DFT results

HSE06 gives neutral In_Pt (8-fold site) in BaPt4In6 intermetallic in P-6m2 (cell size N_atoms = 33) a density of electronic states g(E) within roughly 0.4 eV on either side of the Fermi level of 0.297 states/eV per atom. LDA gives Zr4C2SiSn in P-6m2 a density of electronic states g(E) within roughly 0.4 eV on either side of the Fermi level of 0.368 states/eV per atom.